First-principles data

PBEsol predicts that orthorhombic Pt5Pd4Fe2Mn [Pmm2] (under uniaxial strain of +1% in the [010] direction) has a longest distance from Pd to its first shell of neighbours of 2.751 Å and a mean transverse strain of -0.362 %.
PET-OMat-S (machine-learned potential) gives cubic NbHf3O8 [Pm-3m] (-3% equibiaxial strain in (001)) a volume of 10.3 Å³/atom.
PBEsol gives tetragonal SnHf4GeSi2O16 [P-4m2] (under uniaxial strain of +0.8% in the [001] direction) a lattice constant a of 6.627 Å, a lattice constant c of 6.290 Å, a density of 7.319 g/cm³, a mean distance to the nearest neighbour of 1.798 Å, a shortest distance from O to its first shell of neighbours of 1.644 Å and a longest distance from O to its first shell of neighbours of 2.397 Å.
MACE-MPA-0 (machine-learned potential) gives Co3Pt3Al2 [Fmmm] a volume of 13.5 Å³/atom.